First-principles data

| compound | space group | case | experimental value | functional | result |
|---|---|---|---|---|---|
| Ta6MoFe | I4/mmm | gap: HSE06 | - | r2SCAN, with independent particles | thickness for an optical density of 3 at 193 nm 36 nm; film's refractive index n at 193 nm 1.60; film's extinction coefficient k at 193 nm 2.99 |
| lanthanum oxytelluride | P-3m1 | (01-11) surface | - | r²SCAN | ionization potential 4.06 eV |
| CaRhSi2 | Cmcm | (1 1 0) surface | - | r²SCAN | work function 3.02 eV |
| Cu2HgGeTe2Se2 | C2 | - | - | HSE | calculated band gap 0.38 eV |
| K2SnP2 | Ibam | - | - | r2SCAN+rVV10 | density 2.79 g/cm³; energy above competing phases 38 meV/atom; cohesive energy 2.95 eV/atom |
| gamma-molybdenum monocarbide | P-6m2 | - | formation enthalpy -8.4 kJ/mol (simple hexagonal, 298 K) | r²SCAN | formation energy -0.16 eV per atom |
| KPd2Se3 | R-3m | - | - | r²SCAN | net magnetic moment 0.00 μB per atom |
| NbBe2 | Fd-3m | - | - | r2SCAN+rVV10 | volume 11.6 Å³ per atom |